DFT results

crystal; space group; case; method; remark; result
CsCl-type ScAl; -; biaxially strained by +1.2% in the (001) plane; DFT (PBEsol); -; V/N 18.8 Å3/atom
BaPbZr2O6; Pmm2; biaxially strained by +3% in the (001) plane; DFT-LDA; doubtful; harmonic average of the effective mass of holes over crystal directions 1.613 m_0
ZnCd3Te4; P-43m; uniaxial strain ∥ [110]: -3.6%; DFT (PBE); -; "E_strain 5.978 meV/atom; uniaxial stress σ (positive in tension) -1.579 GPa"
Ge3SnO8; P2/m; -; CHGNet 0.3.0+D3(BJ) (machine-learned potential); -; V/N 10.3 Å3/atom
In2Ga2Sb3P; R3m; +3% uniaxial strain along [11-20]; DFT (PBE); -; average strain perpendicular to the loading direction -0.891 %
RuCuAg; I4mm; -; DFT (PBE); -; "DOS within ~0.2 eV of EF 0.888 states/eV per atom; Fermi-surface average of vF 3.955 10⁵ m/s"
Al3NPAs; P3m1; under biaxial strain of +2% in the (0001) plane, other dimensions fixed; DFT (PBEsol); -; "⟨dNN⟩ 2.175 Å; distance from arsenic to the closest atom in its first coordination shell 2.387 Å; maximum first-shell As–neighbour separation r_max 2.456 Å"
Nb2Zr2C3N; R-3m; -; PET-MAD-S 1.6 (machine-learned potential); -; V/N 12.0 Å3/atom